Calculated properties

formula, symmetry, case, functional, remark, net spin on the atom (in its Voronoi cell) [electrons]
monoclinic HfO2, P21/c, "Ba on Hf's site next to S on O's site, charge -1, spin 1/2, on the O site with 3 Hf at a mean 2.08 Å, about C1 symmetry, nucleus: Hf with 6 O at 2.00 to 2.22 Å and 1 S at 2.51 Å, 2.51 Å from the atom with the most spin", PBEsol on HSE06 geometries, this charge is never the stable one, 0.008
4H-SiC, P63mc, "Pt on Si's site, 4H polytype, charge -1, spin 3/2, on the hexagonal site of Si, about C3v symmetry, nucleus: C with 3 Si at 1.84 Å and 1 Pt at 2.07 Å, 2.07 Å from the atom with the most spin, mean of 3 alike", r²SCAN on HSE06 geometries, -, 0.283